glassy SiCN (atomic ratio Si:C:N = 89:6:5, mass density 2.272 g cm⁻³) was studied in r2SCAN meta-GGA (remark: a learned potential made the glass), where its static dielectric constant equals 15.4. glassy silicon calcium aluminum oxide (Ca/(Si+Ca+Al) = 0.35, Al/(Si+Ca+Al) = 0.29) was studied in r2SCAN meta-GGA (remark: a learned potential made the glass), where its static dielectric constant equals 8.20. Within r2SCAN meta-GGA, glassy tin aluminum silicon zirconium oxide (Al/(Sn+Al+Si+Zr) = 0.22, Si/(Sn+Al+Si+Zr) = 0.09, Zr/(Sn+Al+Si+Zr) = 0.05) (remark: a learned potential made the glass) is found to have a static dielectric constant of 13.3. Within r2SCAN meta-GGA, amorphous Hf64La18Ba11Al7 oxide (remark: a learned potential made the glass) is found to have a static dielectric constant of 18.1. glassy SiMgON (35.5 at.% Si, 6.8 at.% Mg, 17.9 at.% O and 39.9 at.% N) was studied in r2SCAN meta-GGA (remark: a learned potential made the glass), where its static dielectric constant equals 7.89. amorphous Si60Al21Zr10B9 oxynitride with 16% N was studied in r2SCAN meta-GGA (remark: a learned potential made the glass), where its static dielectric constant equals 6.25. glassy tantalum germanium titanium oxide (Ge/(Ta+Ge+Ti) = 0.26, Ti/(Ta+Ge+Ti) = 0.2) was studied in r2SCAN meta-GGA (remark: a learned potential made the glass), where its static dielectric constant equals 16.8. glassy hafnium titanium aluminum oxide (Ti/(Hf+Ti+Al) = 0.19, Al/(Hf+Ti+Al) = 0.05) was studied in r2SCAN meta-GGA (remark: a learned potential made the glass), where its static dielectric constant equals 19.2. glassy SiCaON (29.5 at.% Si, 13.2 at.% Ca, 27.5 at.% O and 29.8 at.% N) was studied in r2SCAN meta-GGA (remark: a learned potential made the glass), where its static dielectric constant equals 9.50. Within r2SCAN meta-GGA, glassy IGTO (In:Ga:Sn = 54:25:21) (remark: a learned potential made the glass) is found to have a static dielectric constant of 14.7. amorphous Al58Si37Hf5 oxide was studied in r2SCAN meta-GGA (remark: a learned potential made the glass), where its static dielectric constant equals 6.60. glassy GeSbSe (atomic ratio Ge:Sb:Se = 10:20:70) was studied in r2SCAN meta-GGA (remark: a learned potential made the glass), where its static dielectric constant equals 14.2. glassy Ge–Sb–Te–Se (9 at.% Ge, 17 at.% Sb, 10 at.% Te and 64 at.% Se) was studied in r2SCAN meta-GGA (remark: a learned potential made the glass), where its static dielectric constant equals 20.5. glassy boron silicon zirconium oxide (Si/(B+Si+Zr) = 0.3, Zr/(B+Si+Zr) = 0.25) was studied in r2SCAN meta-GGA (remark: a learned potential made the glass), where its static dielectric constant equals 6.99. glassy Si0.639N0.361:H (17 at.% H, mass density 2.178 g cm⁻³) was studied in r2SCAN meta-GGA (remark: a learned potential made the glass), where its static dielectric constant equals 8.73. Within r2SCAN meta-GGA, amorphous Ta68Si20Te12 oxide (remark: a learned potential made the glass) is found to have a static dielectric constant of 14.0. glassy tantalum titanium oxide (Ti/(Ta+Ti) = 0.46) was studied in r2SCAN meta-GGA (remark: a learned potential made the glass), where its static dielectric constant equals 22.6. glassy LaHfON (22.1 at.% La, 18 at.% Hf, 41.3 at.% O and 18.6 at.% N) was studied in r2SCAN meta-GGA (remark: a learned potential made the glass), where its static dielectric constant equals 25.4. glassy Al-La-O (cation ratio Al:La = 89:11) was studied in r2SCAN meta-GGA (remark: a learned potential made the glass), where its static dielectric constant equals 11.2. glassy Ge–Si–As–Se (6 at.% Ge, 6 at.% Si, 31 at.% As and 57 at.% Se) was studied in r2SCAN meta-GGA (remark: a learned potential made the glass), where its static dielectric constant equals 10.1. glassy indium zinc hafnium tin oxide (Zn/(In+Zn+Hf+Sn) = 0.26, Hf/(In+Zn+Hf+Sn) = 0.2, Sn/(In+Zn+Hf+Sn) = 0.11) was studied in r2SCAN meta-GGA (remark: a learned potential made the glass), where its static dielectric constant equals 16.3. glassy Si-Zr-O (cation ratio Si:Zr = 86:14) was studied in r2SCAN meta-GGA (remark: a learned potential made the glass), where its static dielectric constant equals 4.84. amorphous Ge50Si27B23 oxide was studied in r2SCAN meta-GGA (remark: a learned potential made the glass), where its static dielectric constant equals 4.85. Within r2SCAN meta-GGA, glassy indium hafnium magnesium oxide (Hf/(In+Hf+Mg) = 0.28, Mg/(In+Hf+Mg) = 0.16) (remark: a learned potential made the glass) is found to have a static dielectric constant of 16.0. glassy SiON (39.3 at.% Si, 24.9 at.% O and 35.8 at.% N) was studied in r2SCAN meta-GGA (remark: a learned potential made the glass), where its static dielectric constant equals 6.51. amorphous Ta49Ti31Hf20 oxide was studied in r2SCAN meta-GGA (remark: a learned potential made the glass), where its static dielectric constant equals 21.6. Within r2SCAN meta-GGA, glassy SiLaZrON (20.2 at.% Si, 11.2 at.% La, 7.4 at.% Zr, 39.8 at.% O and 21.4 at.% N) (remark: a learned potential made the glass) is found to have a static dielectric constant of 16.2. glassy HfScSiON (26.8 at.% Hf, 6.5 at.% Sc, 2.9 at.% Si, 52.9 at.% O and 10.8 at.% N) was studied in r2SCAN meta-GGA (remark: a learned potential made the glass), where its static dielectric constant equals 18.6. amorphous La55Al45 oxide was studied in r2SCAN meta-GGA (remark: a learned potential made the glass), where its static dielectric constant equals 17.5. glassy aluminum hafnium oxide (Hf/(Al+Hf) = 0.19) was studied in r2SCAN meta-GGA (remark: a learned potential made the glass), where its static dielectric constant equals 10.1. glassy lanthanum silicon aluminum oxide (Si/(La+Si+Al) = 0.33, Al/(La+Si+Al) = 0.3) was studied in r2SCAN meta-GGA (remark: a learned potential made the glass), where its static dielectric constant equals 12.1. Within r2SCAN meta-GGA, amorphous Hf50Al39Si11 oxide (remark: a learned potential made the glass) is found to have a static dielectric constant of 13.6.